compound  space group  case  method  minimum Ru–Ru nearest-neighbor distance [Å]  shortest Ru–Cu distance [Å]  shortest Ru–Al distance [Å]  minimum Cu–Cu nearest-neighbor distance [Å]  shortest Cu–Al distance [Å]  minimum Al–Al nearest-neighbor distance [Å]
copper dialuminide (CuAl2)  #140  Ru randomly substituted for Cu, 2.9 defects per 100 lattice sites, i.e. 9% of the Cu sublattice  PBEsol  2.62  2.46  2.50  2.31  2.51  2.69